gamma-TiH (P42/mmc); r2SCAN; plasma energy: 3.27 eV; root mean square (RMS) electron velocity on the Fermi surface: 3.05 ×10⁵ m/s; electrical resistivity times electron MFP: 15.2 ×10⁻¹⁶ Ω m²; lowest Drude plasma frequency: 2.53 eV; ħω_p (max): 4.39 eV; ρλ product along the best axis: 8.74 ×10⁻¹⁶ Ω m²
BaSrPdAu (F-43m); r2SCAN; plasma energy: 4.28 eV; root mean square (RMS) electron velocity on the Fermi surface: 5.95 ×10⁵ m/s; electrical resistivity times electron MFP: 17.0 ×10⁻¹⁶ Ω m²
Y2RhB10 (Pbam); r2SCAN; plasma energy: 3.31 eV; root mean square (RMS) electron velocity on the Fermi surface: 5.26 ×10⁵ m/s; electrical resistivity times electron MFP: 25.0 ×10⁻¹⁶ Ω m²; lowest Drude plasma frequency: 2.71 eV; ħω_p (max): 4.08 eV; ρλ product along the best axis: 17.6 ×10⁻¹⁶ Ω m²
CsAg3Cl6 (P1); r2SCAN+rVV10; plasma energy: 0.48 eV; root mean square (RMS) electron velocity on the Fermi surface: 1.73 ×10⁵ m/s; electrical resistivity times electron MFP: 449 ×10⁻¹⁶ Ω m²; lowest Drude plasma frequency: 0.32 eV; ħω_p (max): 0.65 eV; ρλ product along the best axis: 276 ×10⁻¹⁶ Ω m²
CaRu2GaC (Cmcm); r2SCAN; plasma energy: 3.18 eV; root mean square (RMS) electron velocity on the Fermi surface: 2.99 ×10⁵ m/s; electrical resistivity times electron MFP: 16.0 ×10⁻¹⁶ Ω m²; lowest Drude plasma frequency: 2.00 eV; ħω_p (max): 3.97 eV; ρλ product along the best axis: 10.8 ×10⁻¹⁶ Ω m²
Ag2InF6 (P21/c); r2SCAN; plasma energy: 0.68 eV; root mean square (RMS) electron velocity on the Fermi surface: 1.18 ×10⁵ m/s; electrical resistivity times electron MFP: 133 ×10⁻¹⁶ Ω m²; lowest Drude plasma frequency: 0.19 eV; ħω_p (max): 1.02 eV; ρλ product along the best axis: 62.7 ×10⁻¹⁶ Ω m²
CaCoGa2 (R-3m); r2SCAN; plasma energy: 3.51 eV; root mean square (RMS) electron velocity on the Fermi surface: 5.13 ×10⁵ m/s; electrical resistivity times electron MFP: 22.9 ×10⁻¹⁶ Ω m²; lowest Drude plasma frequency: 1.25 eV; ħω_p (max): 4.21 eV; ρλ product along the best axis: 16.2 ×10⁻¹⁶ Ω m²
Ce2Co15Ga2 (R-3m); r2SCAN; plasma energy: 2.79 eV; root mean square (RMS) electron velocity on the Fermi surface: 2.38 ×10⁵ m/s; electrical resistivity times electron MFP: 20.2 ×10⁻¹⁶ Ω m²; lowest Drude plasma frequency: 2.59 eV; ħω_p (max): 3.16 eV; ρλ product along the best axis: 19.1 ×10⁻¹⁶ Ω m²
MgNi (P63/mmc); r2SCAN; plasma energy: 3.68 eV; root mean square (RMS) electron velocity on the Fermi surface: 3.38 ×10⁵ m/s; electrical resistivity times electron MFP: 13.2 ×10⁻¹⁶ Ω m²; lowest Drude plasma frequency: 3.34 eV; ħω_p (max): 3.84 eV; ρλ product along the best axis: 12.3 ×10⁻¹⁶ Ω m²
HfMoSi (Pnma); r2SCAN; plasma energy: 3.04 eV; root mean square (RMS) electron velocity on the Fermi surface: 3.83 ×10⁵ m/s; electrical resistivity times electron MFP: 22.0 ×10⁻¹⁶ Ω m²; lowest Drude plasma frequency: 2.77 eV; ħω_p (max): 3.22 eV; ρλ product along the best axis: 20.2 ×10⁻¹⁶ Ω m²
ordered TiGe0.5Si0.5 (P21/m); r2SCAN; plasma energy: 2.23 eV; root mean square (RMS) electron velocity on the Fermi surface: 3.55 ×10⁵ m/s; electrical resistivity times electron MFP: 36.4 ×10⁻¹⁶ Ω m²; lowest Drude plasma frequency: 2.10 eV; ħω_p (max): 2.34 eV; ρλ product along the best axis: 32.6 ×10⁻¹⁶ Ω m²
Fe5IrSi2 (P-4m2); r2SCAN; plasma energy: 4.91 eV; root mean square (RMS) electron velocity on the Fermi surface: 4.13 ×10⁵ m/s; electrical resistivity times electron MFP: 9.84 ×10⁻¹⁶ Ω m²; lowest Drude plasma frequency: 4.70 eV; ħω_p (max): 5.01 eV; ρλ product along the best axis: 9.66 ×10⁻¹⁶ Ω m²
CrCo6Al5 (Cmmm); r2SCAN; plasma energy: 2.79 eV; root mean square (RMS) electron velocity on the Fermi surface: 2.55 ×10⁵ m/s; electrical resistivity times electron MFP: 18.5 ×10⁻¹⁶ Ω m²; lowest Drude plasma frequency: 2.07 eV; ħω_p (max): 3.37 eV; ρλ product along the best axis: 13.5 ×10⁻¹⁶ Ω m²
Ca2ScRh4Sb3 (P-4m2); r2SCAN; plasma energy: 2.65 eV; root mean square (RMS) electron velocity on the Fermi surface: 3.28 ×10⁵ m/s; electrical resistivity times electron MFP: 25.3 ×10⁻¹⁶ Ω m²; lowest Drude plasma frequency: 2.64 eV; ħω_p (max): 2.67 eV; ρλ product along the best axis: 25.2 ×10⁻¹⁶ Ω m²
Sc2HgTl (Fm-3m); r2SCAN; plasma energy: 3.98 eV; root mean square (RMS) electron velocity on the Fermi surface: 5.21 ×10⁵ m/s; electrical resistivity times electron MFP: 19.2 ×10⁻¹⁶ Ω m²; degree of spin polarization of the current: -53 %
Mg4Ag15Sn (P4/mmm); r2SCAN; plasma energy: 7.15 eV; root mean square (RMS) electron velocity on the Fermi surface: 11.0 ×10⁵ m/s; electrical resistivity times electron MFP: 11.1 ×10⁻¹⁶ Ω m²; lowest Drude plasma frequency: 6.76 eV; ħω_p (max): 7.33 eV; ρλ product along the best axis: 10.5 ×10⁻¹⁶ Ω m²